Q: What does r2SCAN on r2SCAN+rVV10 geometries give for an F atom (bonded to Si of the surface; one of 3 alike) of reacted NF3 (split into N (on Ni and Si) and 3 × F (on Si)) on clean NiSi(010) (Pnma setting, b the shortest axis) (coverage 0.89 per nm²) (remark: the thin slab distorts; the surface is metastable, as it has a lower form; other products may be lower)?
A: The Bader charge on F in the ground state is -0.85 e, the Bader charge on F in the core-hole state, including the charge of the hole is -0.08 e, the gain in QTAIM electron population of the adsorbate due to the core hole (exaggerates the charge transfer) is 0.26 and the highest minus lowest initial-state F 1s core-level shift (CLS) among like atoms is 0.09 eV.

Task: estimate the r2SCAN on r2SCAN+rVV10 geometries result for an F atom (in C4F3; bonded to C; one of 3 alike) of reacted hexafluorobutadiene (split into 3 × F (on W) and C4F3 (on W)) on clean W(110) surface (coverage 0.88 per nm²) (remark: other products may be lower).
Answer: Bader charge on F in the ground state -0.67 e, Bader charge on F in the core-hole state, including the charge of the hole 0.01 e, gain in QTAIM electron population of the adsorbate due to the core hole (exaggerates the charge transfer) 0.71 and highest minus lowest initial-state F 1s core-level shift (CLS) among like atoms 0.37 eV

Task: estimate the r2SCAN on r2SCAN+rVV10 geometries result for an F atom (bonded to Al and Ru of the surface) of reacted SiF4 (split into F3Si (on Ru) and F (on Al and Ru)) on RuAl(110) (clean surface) (coverage 1.00 per nm²) (remark: other products may be lower).
Answer: Bader charge on F in the ground state -0.82 e, Bader charge on F in the core-hole state, including the charge of the hole -0.10 e and gain in QTAIM electron population of the adsorbate due to the core hole (exaggerates the charge transfer) 0.34

Q: What does r2SCAN on r2SCAN+rVV10 geometries give for an F atom (bonded to 2 Ru of the surface) of reacted NF3 (split into N (on Ru) and 3 × F (on Ru)) on clean Ru(0001) surface (coverage 0.99 per nm²) (remark: other products may be lower)?
A: The Bader charge on F in the ground state is -0.64 e, the Bader charge on F in the core-hole state, including the charge of the hole is -0.03 e and the gain in QTAIM electron population of the adsorbate due to the core hole (exaggerates the charge transfer) is 0.44.

Task: estimate the r2SCAN meta-GGA result for F on O's site next to Ge on Al's site in α-Al2O3 (R-3c) (charge 0, atom: F with 3 Al at 1.79 to 2.08 Å, 1 O at 2.26 Å and 1 Ge at 2.33 Å, part of the defect).
Answer: ground-state Bader charge of F -0.94 e

Q: What does r2SCAN on r2SCAN+rVV10 geometries give for a surface F atom (bonded to Ga; accepting an H bond from N; level with the surface's top heavy atom; one of 6 alike) of GaN(10-10), with one F on each top Ga and one H on each top N?
A: The Bader charge on F in the ground state is -0.73 e and the Bader charge on F in the core-hole state, including the charge of the hole is 0.02 e.

Task: estimate the r2SCAN on r2SCAN+rVV10 geometries result for an F atom (in CF2; bonded to C; one of 2 alike) of reacted CF3 (split into CF2 (on Ni) and F (on Al)) on NiAl(110) (clean surface) (coverage 1.08 per nm²) (remark: other products may be lower).
Answer: Bader charge on F in the ground state -0.68 e, Bader charge on F in the core-hole state, including the charge of the hole 0.01 e and gain in QTAIM electron population of the adsorbate due to the core hole (exaggerates the charge transfer) 0.79

Q: What does r2SCAN on r2SCAN+rVV10 geometries give for an F atom (bonded to C of the surface) of reacted F2 (split into CH3F (with CH3 from the slab, with no bond to the surface) and F (on Si)) on α-cristobalite SiO2(101) with 4.9 Si-CH3 per nm² (coverage 0.61 per nm²) (remark: other products may be lower)?
A: The Bader charge on F in the ground state is -0.68 e, the Bader charge on F in the core-hole state, including the charge of the hole is 0.07 e and the gain in QTAIM electron population of the adsorbate due to the core hole (exaggerates the charge transfer) is 0.26.

Q: What does r2SCAN meta-GGA give for the F$_\text{i}$–F$_\text{i}$ pair in InGaZnO$_4$ (indium gallium zinc oxide) (P2/m) (Ga and Zn ordered in rows, charge 0, on the O site with 2 Ga at 1.89 to 1.90 Å and 2 Zn at 1.99 to 2.34 Å, atom: F with 2 Ga at 1.92 to 1.94 Å, 1 Zn at 2.30 Å, 1 F at 2.42 Å and 4 O at 2.43 to 2.47 Å, part of the defect)?
A: The ground-state Bader charge of F is -0.79 e.

Task: estimate the r2SCAN on r2SCAN+rVV10 geometries result for an F atom (bonded to C; one of 6 alike) of intact adsorbed hexafluoroacetylacetone (enol) on clean, distorted cubic TaN(100) surface (coverage 0.65 per nm²) (remark: the thin slab distorts; the surface is metastable, as it has a lower form).
Answer: Bader charge on F in the ground state -0.67 e, Bader charge on F in the core-hole state, including the charge of the hole 0.03 e, gain in QTAIM electron population of the adsorbate due to the core hole (exaggerates the charge transfer) 0.41 and highest minus lowest initial-state F 1s core-level shift (CLS) among like atoms 0.53 eV

Q: What does r2SCAN on r2SCAN+rVV10 geometries give for an F atom (bonded to Mo; F-Mo 1.84 Å) of intact adsorbed MoF6 on bare (-111) surface of monoclinic HfO$_2$ (coverage 0.76 per nm²) (remark: at best metastable, as a reacted form is lower; less sure, as electrons probably drifted into a level that the hole pulls down)?
A: The Bader charge on F in the core-hole state, including the charge of the hole is 0.06 e and the gain in QTAIM electron population of the adsorbate due to the core hole (exaggerates the charge transfer) is 0.48.

Q: What does r2SCAN meta-GGA give for F on O's site next to interstitial H in monoclinic ZrO2 (P21/c) (charge 0, on the O site with 3 Zr at 2.05 to 2.16 Å, atom: F with 3 Zr at 2.17 to 2.31 Å and 6 O at 2.54 to 2.81 Å, part of the defect)?
A: The ground-state Bader charge of F is -0.81 e.

Q: What does r2SCAN on r2SCAN+rVV10 geometries give for an F atom (bonded to N of the surface) of reacted F2 (split into F (on N) and F (on Si)) on β-Si3N4(0001) with 6.0 F and 6.0 NH per nm² (coverage 0.67 per nm²) (remark: other products may be lower)?
A: The Bader charge on F in the ground state is -0.43 e.

Q: What does r2SCAN meta-GGA give for F_Te at the ISF on the (111) plane in CdTe (cadmium(II) telluride) (F-43m) (charge +1)?
A: The Bader charge on F at the site closest to the fault plane is -0.79 e, the distance between fluorine and its closest atom, for F on the site nearest the fault plane is 2.21 Å, the net atomic charge of F from Bader analysis, far from the fault is -0.79 e and the distance between F and its closest neighboring atom, far from the fault is 2.21 Å.

Task: estimate the r2SCAN meta-GGA result for an added F atom (bonded to 2 Hf at 2.18 to 2.23 Å with an angle of 102°; 4.4 Å into the monoclinic HfO2(010) from the electrode's outer plane) at F on O's site (4.4 Å into the monoclinic HfO2(010) from the electrode's outer plane) in a stack of (010)-oriented monoclinic HfO$_2$ between two (001)-oriented TiN electrodes (remark: one small model of the interface; the stack has a lower, rebuilt form; includes a wider rearrangement of the stack).
Answer: Bader charge on F in the ground state -0.81 e

Task: estimate the r2SCAN meta-GGA result for an added fluorine atom in amorphous TaN (in one cell, at the highest saddle of the easiest endless path, with nearby atoms Ta 2.10, Ta 2.10, Ta 2.20, Ta 2.32 Å away) (remark: a learned potential made the glass).
Answer: Bader effective charge of F -0.84 e, estimated fluorine partial volume v_F 8.8 Å^3 and largest single-atom displacement in the host matrix (species: N) 0.44 Å